Simulation summary

N-decorated Σ9 (221)[1-10] symmetric tilt grain boundary in fcc Rh, 1.15 solute atoms per nm² by DFT-PBEsol (remark: the same calculation in r2SCAN missed its lab check) -> minimum segregation energy over all sites, relative to the most stable bulk Rh site (negative if bound) -1.09 eV